{"compound": "bixbyite indium oxide", "space_group": "Ia-3", "system": "In-site Mg paired with In-site Mo, charge +1, spin 1/2, on the In site with 6 O at a mean 2.18 Å and the In site with 6 O at a mean 2.19 Å, about C1 symmetry, nucleus: In with 6 O at 2.12 to 2.29 Å, 3.34 Å from the atom with the most spin", "method": "DD-PBE0 on HSE06 geometries", "remark": "the sign means little, as η is near 1", "NQCC of ¹¹⁵In [MHz]": -115}